Ta (Im-3m), Re on Ta's site at the coherent twin boundary on (112), after sliding sideways from the ideal structure; r2SCAN; rhenium Bader net charge at the nearest site to the fault plane: -1.51 e; shortest interatomic distance from Re at the site adjacent to the fault plane (closest site): 2.734 Å; net atomic charge of Re from Bader analysis, far from the fault: -1.56 e; distance between Re and its closest neighboring atom, far from the fault: 2.789 Å; V_rel (far from the fault): -4.2 Å³
cubic Au (gold) (Fm-3m), Au-site Re at the (111) ISF; r2SCAN; rhenium Bader net charge at the nearest site to the fault plane: 0.74 e; shortest interatomic distance from Re at the site adjacent to the fault plane (closest site): 2.874 Å; net atomic charge of Re from Bader analysis, far from the fault: 0.73 e; distance between Re and its closest neighboring atom, far from the fault: 2.871 Å; V_rel (far from the fault): -1.9 Å³
single Re atom on S-deficient freestanding monolayer 1T-SnS2, with a closest pair of S atoms removed from the top and bottom surfaces, at the site where it adsorbs; r2SCAN+rVV10; Bader charge of Re: 0.45 e; Hirshfeld atomic spin moment, Re: 0.58 Bohr magnetons; total spin moment M_tot: 1 Bohr magnetons; r_min(Re–S): 2.21 Å; r_min(Re–Sn): 2.54 Å
cubic Ag (silver) (Fm-3m), Re substituting for Ag at the unstable stacking fault for 1/6[11-2] slip on (111); r2SCAN; rhenium Bader net charge at the nearest site to the fault plane: 0.20 e; shortest interatomic distance from Re at the site adjacent to the fault plane (closest site): 2.815 Å; net atomic charge of Re from Bader analysis, far from the fault: 0.19 e; distance between Re and its closest neighboring atom, far from the fault: 2.879 Å; V_rel (far from the fault): -1.9 Å³
isolated Re atom on defective free-standing ML 1H-TaS2 (one V_S, upper S sublayer), landing site for approach from below; rev-vdW-DF2; Bader charge of Re: 0.17 e; Hirshfeld atomic spin moment, Re: 0.00 Bohr magnetons; total spin moment M_tot: 0 Bohr magnetons; r_min(Re–S): 2.40 Å; r_min(Re–Ta): 2.51 Å
hexagonal Ru (ruthenium) (P6_3/mmc), Re solute atom at an Ru lattice site, coherent TB on (10-11),; r2SCAN; Bader charge of Re on the tighter site in the fault plane: 0.37 e; distance from Re to its nearest atom, on the tighter site in the fault plane: 2.519 Å; net atomic charge of Re from Bader analysis, far from the fault: 0.35 e; distance between Re and its closest neighboring atom, far from the fault: 2.643 Å; V_rel (far from the fault): 1.2 Å³
Re_Ta in a-Ru50Ta50, average over sites; r2SCAN (remark: a learned potential made the glass); Bader charge of Re: -0.41 e; Bader atomic volume of Re: 18.1 Å³; Re magmom: 0.0 Bohr magnetons; first-neighbour distance of the Re atom: 2.59 Å
single Re atom on S-deficient freestanding monolayer 1T-HfS2, with a closest pair of S atoms removed from the top and bottom surfaces, at the site where it adsorbs; r2SCAN+rVV10; Bader charge of Re: -0.71 e; r_min(Re–S): 2.37 Å; r_min(Re–Hf): 2.63 Å
single Re atom on freestanding 1H-WS2 monolayer with an S divacancy formed by removing the top and bottom S atoms of one column, at the site where it adsorbs; r2SCAN+rVV10; Bader charge of Re: 0.13 e; Hirshfeld atomic spin moment, Re: 2.54 Bohr magnetons; total spin moment M_tot: 3 Bohr magnetons; r_min(Re–W): 2.60 Å
one rhenium atom on free-standing monolayer 1H-WSe2 with one tungsten vacancy, landing site for approach from below; r2SCAN+rVV10; Bader charge of Re: 0.71 e; Hirshfeld atomic spin moment, Re: 0.43 Bohr magnetons; total spin moment M_tot: 1 Bohr magnetons; r_min(Re–Se): 2.48 Å; r_min(Re–W): 3.17 Å
one Re atom on freestanding graphene with a single C vacancy surrounded by 3 substitutional N atoms in place of its rim atoms, at the site where it adsorbs; r2SCAN+rVV10; Bader charge of Re: 1.18 e; Hirshfeld atomic spin moment, Re: 0.96 Bohr magnetons; total spin moment M_tot: 1.15 Bohr magnetons; r_min(Re–N): 1.89 Å
Re on W's site in amorphous WN, mean over sites; r2SCAN (remark: a learned potential made the glass); Bader charge of Re: 1.03 e; Bader atomic volume of Re: 14.4 Å³; Re magmom: 0.0 Bohr magnetons; first-neighbour distance of the Re atom: 2.01 Å
single rhenium adatom on suspended monolayer PtS2 (1T polytype) without defects, at the site where it adsorbs; r2SCAN+rVV10; Bader charge of Re: 1.32 e; Hirshfeld atomic spin moment, Re: 1.57 Bohr magnetons; total spin moment M_tot: 3 Bohr magnetons; r_min(Re–S): 2.25 Å; r_min(Re–Pt): 2.46 Å